Computed values

1. gaseous InMe2(StBu), name: (tert-butanethiolato)dimethylindium: binary-encounter-Bethe (BEB) theory on G0W0 levels//ωB97X-D3(BJ) (remark: not checked against measurements) total ionization cross section at an incident electron energy of 10 eV 0.576 Å², total ionization cross section at an incident electron energy of 12 eV 1.85 Å², total ionization cross section at an incident electron energy of 15 eV 4.91 Å², total ionization cross section at an incident electron energy of 20 eV 11.2 Å², total ionization cross section at an incident electron energy of 30 eV 19.7 Å², total ionization cross section at an incident electron energy of 50 eV 26.3 Å²
2. zinc blende Si0.5Ge0.5, vanadium interstitial, an ordered alloy, charge +2, spin 3/2, about Td symmetry, nucleus: Si with 4 Ge at 2.39 to 2.40 Å, 4.62 Å from the atom with the most spin, mean of 12 alike: PBEsol on HSE06 geometries spin density integrated over the atom's Voronoi cell 0.001 electrons